- added Zr atom in a-HfO₂, for q = +1, averaged over cells with only the lowest-energy site of each counted: r2SCAN (remark: this method missed its lab check; a learned potential made the glass; charge or spin leaves the guest in some cells) shortest Zr–X distance (X = any atom) 2.06 Å